First-principles data

We ran r²SCAN+U on SnTiMnO$_{6}$ (P4$_{2}$nm, no. 102) and found that its electrons per atom (filled shells, Sn 5p) is 0.8, its band centre from the valence band top (filled shells, Sn 5p) is -4.51 eV, its electrons per atom (filled shells, O 2p) is 5.0 and its band centre from the valence band top (filled shells, O 2p) is -2.92 eV. We ran r²SCAN+U+rVV10 on VI$_{2}$·2H$_{2}$O (P-1, no. 2) and found that its electrons per atom (filled shells, V 3d) is 3.6, its band centre from the valence band top (filled shells, V 3d) is -0.81 eV, its electrons per atom (filled shells, O 2p) is 5.0, its band centre from the valence band top (filled shells, O 2p) is -6.67 eV, its electrons per atom (filled shells, H 1s) is 0.4 and its band centre from the valence band top (filled shells, H 1s) is -9.22 eV. We ran r²SCAN+U on ZnCoP2O7 (P-1) and found that its electrons per atom (filled shells, O 2p) is 5.1 and its band centre from the valence band top (filled shells, O 2p) is -3.93 eV. We ran r2SCAN on TaTeO$_{5}$ (P1, no. 1) and found that its electrons per atom (filled shells, Ta 5d) is 2.3, its band centre from the valence band top (filled shells, Ta 5d) is -4.26 eV, its electrons per atom (filled shells, Te 5s) is 1.1, its band centre from the valence band top (filled shells, Te 5s) is -8.77 eV, its electrons per atom (filled shells, Te 5p) is 1.5 and its band centre from the valence band top (filled shells, Te 5p) is -5.65 eV. When GaRuY$_{2}$ (P4/mmm, no. 123) is calculated with r2SCAN, the electrons per atom (filled shells, Y 4d) is 2.1, the band centre from the Fermi level (filled shells, Y 4d) is -1.92 eV, the electrons per atom (filled shells, Ru 4d) is 7.4, the band centre from the Fermi level (filled shells, Ru 4d) is -1.60 eV, the electrons per atom (filled shells, Ga 4s) is 1.2 and the band centre from the Fermi level (filled shells, Ga 4s) is -6.46 eV. We ran r2SCAN on SmKHP$_{3}$O$_{10}$ (P-1, no. 2) and found that its electrons per atom (filled shells, K 3p) is 6.0, its band centre from the valence band top (filled shells, K 3p) is -10.81 eV, its electrons per atom (filled shells, Sm 5d) is 1.1, its band centre from the valence band top (filled shells, Sm 5d) is -3.33 eV, its electrons per atom (filled shells, H 1s) is 0.4 and its band centre from the valence band top (filled shells, H 1s) is -7.16 eV. We ran r2SCAN on GdI$_{3}$O$_{9}$ (P2$_{1}$/c, no. 14) and found that its electrons per atom (filled shells, Gd 5d) is 1.1, its band centre from the valence band top (filled shells, Gd 5d) is -3.10 eV, its electrons per atom (filled shells, Gd 4f) is 7.1, its band centre from the valence band top (filled shells, Gd 4f) is -2.46 eV, its electrons per atom (filled shells, I 5p) is 2.2 and its band centre from the valence band top (filled shells, I 5p) is -4.92 eV. When ZnMn$_{3}$P$_{4}$O$_{14}$ (P2$_{1}$/c, no. 14) is calculated with r²SCAN+U, the electrons per atom (filled shells, Zn 3d) is 10, the band centre from the valence band top (filled shells, Zn 3d) is -5.68 eV, the electrons per atom (filled shells, Mn 3d) is 5.2, the band centre from the valence band top (filled shells, Mn 3d) is -2.17 eV, the electrons per atom (filled shells, P 3p) is 1.1 and the band centre from the valence band top (filled shells, P 3p) is -6.55 eV.